hydroxylated wurtzite ZnO(10-10), with 3.0 terminal OH, 3.0 bridging OH and 3.0 H2O per nm², etch step *Zn + *OH + HF(g) + H2O(g) → *Zn-F + H2O(g) + H2O(g) (HF turning OH into H2O, with H2O as the proton's relay), periodic slab with a lateral area of 1.34 nm²
functional: r2SCAN+rVV10
lower bound on the transition state's imaginary frequency: 277 cm-1

H-covered Si(001)-2×1, reaction GeH3(g) + H* → GeH4(g) (abstraction by a radical) at a surface Ge atom next to Si, 2.36 nm² cell
functional: r2SCAN+rVV10
remark: so low a frequency is only rough
lower bound on the transition state's imaginary frequency: 94 cm-1

hydroxylated monoclinic ZrO2(-111), with 4.5 bridging OH per nm², reaction O-Zr(NMe2)3* → O-ZrH(NMe2)2* + MeN=CH2 (β-hydride elimination; following O-H* + Zr(NMe2)4 → O-Zr(NMe2)3* + HNMe2; the grafted Zr is bonded to two O of the surface), 1.33 nm² cell
functional: r2SCAN+rVV10
remark: so low a frequency is only rough
lower bound on the transition state's imaginary frequency: 180 cm-1

amorphous SiO2 with 1.4 × 10¹⁴ free OH groups/cm², etch step (*O)3Si(OH) + HCl(g) → (*O)2SiCl(OH) + *OH (HCl breaking the Si-O back bond), Si site with initial Si-O bond lengths of 1.62, 1.63, 1.65 and 1.66 Å, cleavage of the 1.66 Å bond, 1.45 nm² surface cell
functional: r2SCAN+rVV10
remark: one patch of a glass that a learned potential made; one site of one small amorphous model; the surface is metastable, as it has a lower form; so low a frequency is only rough
lower bound on the transition state's imaginary frequency: 180 cm-1

hydroxylated monoclinic HfO2(-111), with 2.3 terminal OH and 2.3 bridging OH per nm², reaction O-H* + O-Mg(C5H5)* → (O)2Mg* + CpH (later ligand exchange; following O-H* + MgCp2 → O-Mg(C5H5)* + CpH; the grafted Mg is bonded to two O and one OH of the surface), periodic cell with a 1.31 nm² cross section
functional: r2SCAN+rVV10
remark: so low a frequency is only rough
lower bound on the transition state's imaginary frequency: 103 cm-1

Ge(100)-(2×1), with one F on each dimer atom, etch step (*Ge)2(*GeF)GeF + MeOH(g) → (*Ge)2(*GeF)Ge(OCH3) + HF(g) (MeOH replacing F), 1.28 nm² cell
functional: r2SCAN+rVV10
remark: so low a frequency is only rough
lower bound on the transition state's imaginary frequency: 144 cm-1

(0001)-oriented beta-Si3N4 with surface concentrations of 6.0 NH2/nm2 and 6.0 NH/nm2, reaction N-H* + N-Ti(OiPr)3* → (N)2Ti(OiPr)2* + iPrOH (later ligand exchange; following N-H* + Ti(OiPr)4 → N-Ti(OiPr)3* + iPrOH; the grafted Ti is bonded to one NH of the surface), periodic cell with a 1.50 nm² cross section
functional: r2SCAN+rVV10
remark: so low a frequency is only rough
lower bound on the transition state's imaginary frequency: 60 cm-1